DFT results

Pt2Si in I4/mmm, free-standing 0.45 nm diameter [100] nanowire, 4 atoms per repeat, as Pt2Si2, 300 K, current along the wire; PBEsol on rescaled r²SCAN geometries (remark: not checked against measurements); conductance in the ballistic limit: 1.47 G₀; ballistic conductance per unit cross-sectional area: 0.732 ×10¹⁵ S/m²; ballistic G/A as a fraction of the bulk value: 1.46; conductivity relative to bulk at the same constant relaxation time: 0.578